DFT results

Pt<sub>3</sub>S<sub>2</sub>Se<sub>2</sub>Te<sub>2</sub>(0 0 1) (C2/m), t<sub>film</sub> = 17.4 Å
functional: HSE06 hybrid DFT
remark: doubtful: it includes the strain energy of another functional's geometry
γ<sub>surf</sub>: 0.8 J m-2

Ti<sub>3</sub>MoC<sub>3</sub>N(11-20) (R3m), t<sub>film</sub> = 6.0 Å
functional: DFT-LDA
remark: doubtful: it includes the strain energy of another functional's geometry
γ<sub>surf</sub>: 3.5 J m-2

PdNi<sub>5</sub>(11-20) (P-6m2), t<sub>film</sub> = 7.6 Å
functional: HSE06 hybrid DFT
remark: doubtful: it includes the strain energy of another functional's geometry
γ<sub>surf</sub>: 1.2 J m-2

Ti<sub>6</sub>Al<sub>2</sub>O(10-10) (P-3m1), t<sub>film</sub> = 9.9 Å
functional: SCAN
remark: doubtful: it includes the strain energy of another functional's geometry
γ<sub>surf</sub>: 2.1 J m-2

InGeI<sub>3</sub>(1 1 0) (Cmcm), t<sub>film</sub> = 16.5 Å
functional: r2SCAN meta-GGA
remark: doubtful: the cells may differ in a second way, such as a distortion that only some of them made, so their differences needn't come from the stated change
γ<sub>surf</sub>: 0.1 J m-2

Mg<sub>2</sub>PdAu<sub>6</sub>(0 1 0) (C2/m), t<sub>film</sub> = 7.9 Å
functional: PET-OMat-S (machine-learned potential)
γ<sub>surf</sub>: 1.0 J m-2

BeCu<sub>2</sub>I<sub>4</sub>(1 0 1) (I-42m), t<sub>film</sub> = 15.8 Å
functional: DFT (PBEsol)
γ<sub>surf</sub>: 0.1 J m-2

In2PAs (P4/mmm), (110) surface, 11.1 Å film
functional: r2SCAN meta-GGA
γ<sub>surf</sub>: 0.4 J m-2